[N12] Cs₄TeSeS₄ (space group Cm) (remark: doubtful: it includes the strain energy of another functional's geometry): formation energy referenced to the Cmc21 phases of Cs₂SeS₂ and Cs₂TeS₂ = 0.218 meV per atom